DFT results

compound, symmetry, functional, work function difference ΔΦ between the two faces of a free-standing layer [eV]
Tl2(OH)Cl, P21/m, r2SCAN+rVV10, 0.00